Computed values

monoclinic CuAg3Sb4 [Cm]; r2SCAN-L (remark: doubtful: it includes the strain energy of another functional's geometry); energy relative to the composition-weighted average of AgSb and CuSb in their Cmcm forms 12.97 meV per atom